* InAlAsSb in Pmm2: r²SCAN+D4 V/N 28 A^3/atom
* LaCo2Al in R-3m: mBEEF net magnetic moment μ 0.7 μ_B/atom
* VRh2Cu in Ama2: r²SCAN+D3(BJ)-ATM+SOC mean density of states in a window of roughly ±0.2 eV centred on E_F 0.490 states/eV per atom
* Ta2Se3 in P21/m, (010) biaxial strain, ε = -1%: r2SCAN (remark: without LO-TO splitting) top zone-centre optical mode 283 1/cm